Simulation summary

Q: What does HSE06+rVV10 on r2SCAN+rVV10 geometries give for one W atom on free-standing pristine monolayer 1H-MoS2 (remark: the same calculation in r2SCAN+rVV10 missed its lab check)?
A: The ETS − E_free atom for penetration through the sheet is -0.74 eV.

Q: What does HSE06+rVV10 on r2SCAN+rVV10 geometries give for one iron atom on an unsupported 1T-phase PtSe2 monolayer with one selenium vacancy on the upper side (remark: the same calculation in r2SCAN+rVV10 missed its lab check; an electronic state is unsure)?
A: The ETS − E_free atom for penetration through the sheet is -2.10 eV and the saddle-point energy for permeation through the sheet, relative to an adatom on the pristine sheet is -0.61 eV.

Q: What does rev-vdW-DF2 give for single In atom on freestanding 1H-TaS2 monolayer with one S vacancy in the top S layer (remark: the same calculation in r2SCAN+rVV10 missed its lab check)?
A: The ETS − E_free atom for penetration through the sheet is 1.82 eV, the saddle-point energy for In permeation through the sheet, relative to bulk In is 4.24 eV and the saddle-point energy for permeation through the sheet, relative to an adatom on the pristine sheet is 5.00 eV.

Task: estimate the RPBE on r2SCAN+rVV10 geometries result for isolated Ca atom on a suspended pristine 1T-PtSe2 monolayer (remark: the same calculation in r2SCAN+rVV10 missed its lab check; may not be converged).
Answer: ETS − E_free atom for penetration through the sheet -0.02 eV

Q: What does RPBE on r2SCAN+rVV10 geometries give for one lithium atom on an unsupported 1H-WSe2 monolayer with a pair of selenium vacancies stacked directly above one another in the two faces (remark: the same calculation in r2SCAN+rVV10 missed its lab check; the path crosses beside the opening)?
A: The ETS − E_free atom for penetration through the sheet is 1.66 eV and the saddle-point energy for permeation through the sheet, relative to an adatom on the pristine sheet is 2.34 eV.

Task: estimate the HSE06+rVV10 on r2SCAN+rVV10 geometries result for a single Ti atom on free-standing graphene with a V_C monovacancy, 4% biaxial tensile strain (remark: the same calculation in r2SCAN+rVV10 missed its lab check; the saddle is unconfirmed).
Answer: ETS − E_free atom for penetration through the sheet -6.04 eV and saddle-point energy for permeation through the sheet, relative to an adatom on the pristine sheet -4.19 eV

Q: What does RPBE-D3(0) on r2SCAN+rVV10 geometries give for a single Si atom on a freestanding h-BN monolayer with one N vacancy (the relaxed defect's two sides differ, and one is called the upper) (remark: r2SCAN+rVV10 missed the one such barrier measured; partly strain, at r2SCAN+rVV10's lattice constant)?
A: The TS energy for crossing the sheet (free-atom reference) is -1.47 eV and the energy relative to an adatom on the pristine sheet (at the transition state for passing through) is -0.81 eV.

Task: estimate the rev-vdW-DF2 on r2SCAN+rVV10 geometries result for single Ru atom on freestanding pristine monolayer GaS (remark: the same calculation in r2SCAN+rVV10 missed its lab check; the highest hop lies on one face, not in the crossing).
Answer: ETS − E_free atom for penetration through the sheet -1.86 eV

Q: What does r2SCAN+rVV10 give for one Cr atom on a free-standing octahedral (1T) PtS2 monolayer missing one S atom from the upper face and a nearest S atom from the lower face (remark: this method missed its lab check; may not be converged; the empty opening is metastable; the highest hop lies on one face, not in the crossing)?
A: The ETS − E_free atom for penetration through the sheet is -3.10 eV, the saddle-point energy for Cr permeation through the sheet, relative to bulk Cr is 0.65 eV and the saddle-point energy for permeation through the sheet, relative to an adatom on the pristine sheet is -1.18 eV.

Q: What does r2SCAN+rVV10 give for single Re atom on free-standing graphene with a C monovacancy whose 3 edge atoms are substituted by N (remark: this method missed its lab check; a second code binds it more weakly)?
A: The ETS − E_free atom for penetration through the sheet is -2.07 eV.

Q: What does r2SCAN+rVV10 give for one iron atom on an unsupported 1T-phase PtS2 monolayer with one sulfur vacancy on the upper side (remark: this method missed its lab check)?
A: The ETS − E_free atom for penetration through the sheet is -2.45 eV, the saddle-point energy for Fe permeation through the sheet, relative to bulk Fe is 2.43 eV and the saddle-point energy for permeation through the sheet, relative to an adatom on the pristine sheet is -0.06 eV.

Q: What does RPBE on r2SCAN+rVV10 geometries give for a lone rhenium (Re) atom on free-standing monolayer hexagonal BN with a single B vacancy whose 3 surrounding atoms are O-substituted (remark: the same calculation in r2SCAN+rVV10 missed its lab check; the top is a crossing of two electronic states; a second code binds it more weakly)?
A: The ETS − E_free atom for penetration through the sheet is 2.13 eV.

Q: What does rev-vdW-DF2 on r2SCAN+rVV10 geometries give for one bismuth atom on an unsupported 1T-phase SnS2 monolayer with one sulfur vacancy on the upper side (remark: the same calculation in r2SCAN+rVV10 missed its lab check; may not be converged)?
A: The ETS − E_free atom for penetration through the sheet is -0.29 eV and the saddle-point energy for permeation through the sheet, relative to an adatom on the pristine sheet is 1.13 eV.

Q: What does r2SCAN+rVV10 on rev-vdW-DF2 geometries give for individual Sb atom on a free-standing 1H-TaS2 monolayer in which O occupies one S site of the upper S plane (remark: this method missed its lab check; noisy, as this method makes the sheet falsely magnetic)?
A: The ETS − E_free atom for penetration through the sheet is 2.67 eV and the saddle-point energy for permeation through the sheet, relative to an adatom on the pristine sheet is 4.48 eV.

Task: estimate the rev-vdW-DF2 on r2SCAN+rVV10 geometries result for one Li atom on free-standing monolayer 1H-MoS2 with two S vacancies, one in each face and as close as they can be, at 2% biaxial tension (remark: the same calculation in r2SCAN+rVV10 missed its lab check; the path crosses beside the opening).
Answer: ETS − E_free atom for penetration through the sheet 1.47 eV and saddle-point energy for permeation through the sheet, relative to an adatom on the pristine sheet 3.50 eV

Task: estimate the HSE06+rVV10 on r2SCAN+rVV10 geometries result for one Ti atom on free-standing monolayer 1H-MoS2 with a vacancy of one Mo and all its six S neighbours (remark: the same calculation in r2SCAN+rVV10 missed its lab check; the top is a crossing of two electronic states; the empty opening is metastable).
Answer: ETS − E_free atom for penetration through the sheet -6.39 eV and saddle-point energy for permeation through the sheet, relative to an adatom on the pristine sheet -4.17 eV

Q: What does rev-vdW-DF2 on r2SCAN+rVV10 geometries give for one Nb atom on free-standing pristine monolayer 1T-TiS2 (remark: the same calculation in r2SCAN+rVV10 missed its lab check)?
A: The ETS − E_free atom for penetration through the sheet is -5.23 eV.

Task: estimate the r2SCAN+rVV10 result for one Fe atom on a free-standing graphene membrane with a F-terminated nanopore made by removing one six-membered ring, with 6 rim atoms bearing one F each (remark: this method missed its lab check).
Answer: ETS − E_free atom for penetration through the sheet -0.25 eV, saddle-point energy for Fe permeation through the sheet, relative to bulk Fe 4.63 eV and saddle-point energy for permeation through the sheet, relative to an adatom on the pristine sheet 0.41 eV

Task: estimate the HSE06+rVV10 on r2SCAN+rVV10 geometries result for Ir adatom on free-standing single-layer 1H-MoS2 containing three empty S columns about one ring (remark: the same calculation in r2SCAN+rVV10 missed its lab check; may not be converged).
Answer: ETS − E_free atom for penetration through the sheet -6.11 eV and saddle-point energy for permeation through the sheet, relative to an adatom on the pristine sheet -3.08 eV

Q: What does r2SCAN+rVV10 give for isolated Pt atom on a suspended pristine 1T-ZrS2 monolayer (remark: this method missed its lab check; may not be converged)?
A: The ETS − E_free atom for penetration through the sheet is -2.68 eV and the saddle-point energy for Pt permeation through the sheet, relative to bulk Pt is 3.43 eV.

Task: estimate the r2SCAN+rVV10 result for isolated Ca atom on a suspended pristine 1T-HfS2 monolayer (remark: this method missed its lab check; may not be converged).
Answer: ETS − E_free atom for penetration through the sheet 1.69 eV and saddle-point energy for Ca permeation through the sheet, relative to bulk Ca 3.93 eV

Q: What does rev-vdW-DF2 on r2SCAN+rVV10 geometries give for a single S atom on a pristine freestanding hexagonal SiO2 bilayer (remark: r2SCAN+rVV10 missed the one such barrier measured; partly strain, at r2SCAN+rVV10's lattice constant)?
A: The TS energy for crossing the sheet (free-atom reference) is 0.38 eV.

Task: estimate the RPBE on r2SCAN+rVV10 geometries result for single Nb atom on freestanding pristine monolayer 1H-MoSe2 (remark: the same calculation in r2SCAN+rVV10 missed its lab check).
Answer: ETS − E_free atom for penetration through the sheet -1.14 eV

Task: estimate the RPBE on r2SCAN+rVV10 geometries result for a single Cr adatom on freestanding graphene with a four-atom hole (one C and its three neighbours) passivated by one H per rim atom (6 rim atoms) (remark: the same calculation in r2SCAN+rVV10 missed its lab check; a lower path may be missing; may not be converged).
Answer: ETS − E_free atom for penetration through the sheet -0.66 eV and saddle-point energy for permeation through the sheet, relative to an adatom on the pristine sheet -0.71 eV